First-principles data

Within r2SCAN+rVV10, KBaCd3Bi4 (space group #36) is found to have a mass density of 8.02 g/cm3, a cohesive energy of 2.33 eV atom⁻¹ and a total DOS at the Fermi energy of 0.523 per eV per atom. Within DFT (r2SCAN), CsCo2(PO4)2 (space group #23) is found to have a mass density of 2.86 g/cm3, a decomposition energy (negative if stable) of 41 meV per atom and a cohesive energy of 5.05 eV atom⁻¹. Within DFT (r2SCAN), Ba4Pt2Sn (space group #122) is found to have a mass density of 6.91 g/cm3, a decomposition energy (negative if stable) of 95 meV per atom and a cohesive energy of 4.00 eV atom⁻¹. A15 Ti3Ir was studied in DFT (r2SCAN), where its mass density equals 8.90 g/cm3, its decomposition energy (negative if stable) equals -29 meV per atom, its cohesive energy equals 5.91 eV atom⁻¹ and its total DOS at the Fermi energy equals 0.94 per eV per atom.